First-principles data

Q: What does r²SCAN+rVV10 give for w-CdSe with a 180° domain wall on (31-40) (IDB* model, kink interval 3½ cells, step mechanism: kink motion)?
A: The d_mean(Cd) inside a domain is 2.643 Å, the average length of the bonds formed by Cd at the domain boundary is 2.645 Å and the average bond distance around Cd in the transition state of domain-wall migration is 2.641 Å.

Task: estimate the r²SCAN+rVV10 result for w-CdS with a 180° domain wall on (21-30) (kinked IDB*, kink spacing 2½ cells, migrating by kink motion, +3% biaxial strain perpendicular to the polar axis).
Answer: d_mean(Cd) inside a domain 2.562 Å, average length of the bonds formed by Cd at the domain boundary 2.567 Å and average bond distance around Cd in the transition state of domain-wall migration 2.578 Å